Simulation summary

## Sn2Si4CGe5 [Cm], at 2 GPa
r2SCAN results
cell length a: 20.37 Å
b: 3.846 Å
c: 6.793 Å
ρ: 4.795 g/cm3
mean nearest-neighbour distance: 2.297 Å
smallest first-neighbour distance of tin: 2.232 Å

## ordered SnS1.5Se0.5 [#8], -1.5% (100) biaxial strain
PBE+D3(BJ) results
cell length a: 13.48 Å
b: 3.660 Å
c: 6.326 Å
ρ: 4.969 g/cm3
mean nearest-neighbour distance: 2.592 Å
smallest first-neighbour distance of selenium: 2.680 Å

## alpha-Al2O3 [R-3c]
PBEsol results
cell length a: 4.775 Å
c: 13.01 Å
ρ: 3.954 g/cm3
mean nearest-neighbour distance: 1.862 Å
shortest interatomic distance involving Al: 1.862 Å
observed: a = 4.758, c = 12.991 Å (sapphire, 298 K), density = 3.99 g/cm³ (corundum, ruby)

## CsPdCrF6 (cesium palladium chromium fluoride) [#74]
PBE+U results
cell length a: 7.619 Å
b: 7.631 Å
c: 10.69 Å